At the r²SCAN+rVV10 and r²SCAN level, monoclinic CuCdAlTe3 (space group #8) (remark: signs depend on the cell's orientation) shows a d11 coefficient of 1.5 pC/N, a d12 coefficient of -0.9 pC/N, a d13 coefficient of -0.3 pC/N, a d15 coefficient of -0.9 pC/N, a d24 coefficient of 0.0 pC/N and a d26 coefficient of -1.8 pC/N.
According to r²SCAN and HSE06, Ca2LaRuO6 (space group Pc) (remark: signs depend on the cell's orientation) has a d11 coefficient of -2.9 pC/N, a d12 coefficient of 3.0 pC/N, a d13 coefficient of 0.5 pC/N, a d15 coefficient of -0.9 pC/N, a d24 coefficient of -2.0 pC/N and a d26 coefficient of 1.3 pC/N.
According to r2SCAN meta-GGA, Sr2Al2SiO7 (space group P21) (remark: signs depend on the cell's orientation) has a d14 coefficient of -0.5 pC/N, a d16 coefficient of 0.0 pC/N, a d21 coefficient of 0.2 pC/N, a d22 coefficient of 0.3 pC/N, a d23 coefficient of -0.1 pC/N and a d25 coefficient of 4.2 pC/N.
At the r2SCAN meta-GGA level, Mg2InSbN4 (space group Pmn21) (remark: signs depend on the cell's orientation) shows a d15 coefficient of 6.7 pC/N, a d24 coefficient of 6.0 pC/N, a d31 coefficient of 3.1 pC/N, a d32 coefficient of 4.5 pC/N and a d33 coefficient of -8.4 pC/N.
According to r²SCAN+rVV10 and r²SCAN, monoclinic Ag2Ga2Te3S (space group #5) (remark: signs depend on the cell's orientation) has a d14 coefficient of -5.7 pC/N, a d16 coefficient of -2.3 pC/N, a d21 coefficient of -1.9 pC/N, a d22 coefficient of -3.7 pC/N, a d23 coefficient of 9.5 pC/N and a d25 coefficient of 2.8 pC/N.
At the r2SCAN meta-GGA level, rhombohedral YAsO3 (space group #160) (remark: signs depend on the cell's orientation) shows a d15 coefficient of -11.9 pC/N, a d22 coefficient of 5.1 pC/N, a d31 coefficient of -2.0 pC/N and a d33 coefficient of 5.3 pC/N.
At the r2SCAN meta-GGA level, tetragonal Li2SrGeS4 (space group #121) (remark: signs depend on the cell's orientation) shows a d14 coefficient of -1.9 pC/N and a d36 coefficient of -15.9 pC/N.
At the r²SCAN+U and PBEsol+U level, cubic Co3MnTe4 (space group #215) (remark: signs depend on the cell's orientation) shows a d14 coefficient of -13.8 pC/N.
According to r²SCAN+U and HSE06, trigonal MgMnTeO6 (space group #149) (remark: signs depend on the cell's orientation) has a d14 coefficient of 2.9 pC/N and a d22 coefficient of -1.0 pC/N.
At the r2SCAN meta-GGA level, Cu2MgSiS4 (space group Pmn21) (remark: signs depend on the cell's orientation) shows a d15 coefficient of -3.7 pC/N, a d24 coefficient of -4.6 pC/N, a d31 coefficient of -2.4 pC/N, a d32 coefficient of -1.7 pC/N and a d33 coefficient of 4.0 pC/N.
According to r²SCAN+rVV10 and r²SCAN, monoclinic YAgTeSe (space group #4) (remark: signs depend on the cell's orientation) has a d14 coefficient of 12.0 pC/N, a d16 coefficient of -1.2 pC/N, a d21 coefficient of -2.6 pC/N, a d22 coefficient of -1.7 pC/N, a d23 coefficient of 5.2 pC/N and a d25 coefficient of 0.9 pC/N.
At the r²SCAN and HSE06 level, monoclinic GdY3O6 (space group #5) (remark: signs depend on the cell's orientation) shows a d34 coefficient of 0.2 pC/N and a d36 coefficient of 0.0 pC/N.
According to r2SCAN meta-GGA, monoclinic Mg2ZnS3 (space group #9) (remark: signs depend on the cell's orientation) has a d11 coefficient of 3.0 pC/N, a d12 coefficient of -3.2 pC/N, a d13 coefficient of 0.2 pC/N, a d15 coefficient of 3.9 pC/N, a d24 coefficient of 3.6 pC/N and a d26 coefficient of -6.0 pC/N.
According to r²SCAN+rVV10 and r²SCAN, Ba2MgAsP (space group Cmc21) (remark: signs depend on the cell's orientation) has a d15 coefficient of -0.5 pC/N, a d24 coefficient of -18.3 pC/N, a d31 coefficient of 0.8 pC/N, a d32 coefficient of -9.8 pC/N and a d33 coefficient of 9.2 pC/N.
At the r²SCAN+rVV10 and r²SCAN level, Mg4Se3S (space group Pmn21) (remark: signs depend on the cell's orientation) shows a d15 coefficient of 10.4 pC/N, a d24 coefficient of 10.5 pC/N, a d31 coefficient of 5.4 pC/N, a d32 coefficient of 5.5 pC/N and a d33 coefficient of -11.9 pC/N.
According to r²SCAN+U and HSE06, ZnCr2VO6 (space group P1) (remark: signs depend on the cell's orientation) has a d31 coefficient of -1.8 pC/N, a d32 coefficient of -2.9 pC/N, a d33 coefficient of 1.3 pC/N, a d34 coefficient of 2.2 pC/N, a d35 coefficient of -4.4 pC/N and a d36 coefficient of -1.8 pC/N.